compound, symmetry, system, functional, remark, result
CsRbMgSn, Amm2, "neutral V_Mg, 32-atom simulation cell, with respect to the elemental phases", PBEsol, doubtful, formation energy 1.4 eV
Hf3Cu2Al7, C2/m, "Pd_Cu, 1 out of 6", BEEF-vdW, doubtful: it includes the strain energy of another functional's geometry, substitution energy -1.4 eV
MnFe6CoB4, Cmm2, "neutral Mn_B (next to 2 B, 2 Co, 4 Fe and 2 Mn), supercell of 36 atoms", r2SCAN, doubtful, mean outward shift of the defect site's first shell of neighbours 0.094 Å; largest shift of a host atom 0.135 Å
Ba2SrAg, R3m, "neutral V_Ba (3-fold site), 28-atom simulation cell, with respect to the elemental phases", r2SCAN, -, formation energy 0.9 eV